{"formula": "orthorhombic VW3N4", "sg": "Imm2", "case": "(100) facet, 4.2 Å slab", "xc": "r2SCAN", "surface formation energy [J/m2]": 2.5}
{"formula": "Pb2SnS3", "sg": "Pmmn", "case": "(010) surface, 6.2 Å film", "xc": "PBEsol", "surface formation energy [J/m2]": 0.5}
{"formula": "Fe2Pt", "sg": "I41/amd", "case": "(001) surface, 16.9 Å film", "xc": "r2SCAN", "surface formation energy [J/m2]": 2.0}
{"formula": "Mg2CdTe3", "sg": "Cc", "case": "(010) surface, 13.7 Å film", "xc": "LDA", "remark": "doubtful: it includes the strain energy of another functional's geometry", "surface formation energy [J/m2]": 0.4}
{"formula": "monoclinic Hg2As3Br", "sg": "C2/c", "case": "(010) facet, 9.3 Å slab", "xc": "r2SCAN", "surface formation energy [J/m2]": 0.8}
{"formula": "tetragonal Zr2PdAl", "sg": "P4/mmm", "case": "(110) facet, 8.5 Å slab", "xc": "r²SCAN+D3(BJ)", "surface formation energy [J/m2]": 2.0}
{"formula": "tetragonal ZrNbN", "sg": "P4/nmm", "case": "(110) facet, 9.3 Å slab", "xc": "r2SCAN", "surface formation energy [J/m2]": 1.9}
{"formula": "monoclinic PdNi3", "sg": "C2/m", "case": "(010) facet, 5.2 Å slab", "xc": "LDA", "remark": "doubtful: it includes the strain energy of another functional's geometry", "surface formation energy [J/m2]": 2.9}